First-principles data

[MACE-MPA-0 (machine-learned potential)] SrBiO2Cl(010) (space group P2_1/m, #11), 6.3 Å film: surface energy = 0.5 J/m²
[r²SCAN] Sr2Pt2GaSn3 (space group P1, #1): density of states within about 0.4 eV of the Fermi level = 0.336 states/eV per atom